Calculated properties

The reaction Hf* + 2 Al(CH3)3(g) → [2 Al in Hf's place, with 2 CH3 adsorbed]* + Hf(CH3)4(g) at a top Hf atom (originally bonded to 5 O) on amorphous HfO2 at zero adsorbate coverage (1.19 nm² surface cell) was studied in rev-vdW-DF2//r²SCAN+rVV10 (remark: not checked against measurements; one patch of a glass that a learned potential made; the new atom lies far from the old one's site), where its ΔE of the conversion reaction equals -0.87 eV. Within RPBE//r²SCAN+rVV10, the reaction Al* + HfCl4(g) → [1 Hf in Al's place, with 1 Cl adsorbed]* + AlCl3(g) at a top Al atom (originally bonded to 3 O) on bare amorphous Al2O3 (1.11 nm² cell) (remark: not checked against measurements; one patch of a glass that a learned potential made) is found to have a ΔE of the conversion reaction of -0.07 eV. Within r²SCAN+rVV10, the reaction In* + GeCl4(g) → [1 Ge in In's place, with 1 Cl adsorbed]* + InCl3(g) at a top In atom (originally bonded to 5 O) on adsorbate-free In2O3(111) (bixbyite) (1.78 nm² surface cell) (remark: not checked against measurements) is found to have a ΔE of the conversion reaction of -0.83 eV. Within HSE06-D3(BJ)//r²SCAN+rVV10, the reaction Ti* + 2 Al(CH3)3(g) → [2 Al in Ti's place, with 2 CH3 adsorbed]* + Ti(CH3)4(g) at a top Ti atom (originally bonded to 5 O) on uncovered (110) surface of TiO2 in the rutile structure (1.15 nm² surface cell) (remark: not checked against measurements; a state may be metastable; sensitive to the slab's thickness; the new atom lies far from the old one's site) is found to have a ΔE of the conversion reaction of -1.90 eV.